First-principles data

1. amorphous InGaO_x (In/Ga = 2/1), O atom (bonded to 2 In and 2 Ga at 1.89 to 2.42 Å), sample 8, generated by quenching, no defect introduced: HSE06 on r2SCAN geometries (remark: such values missed their lab check; a learned potential made the glass) quadrupole coupling C_Q of ¹⁷O 2.50 MHz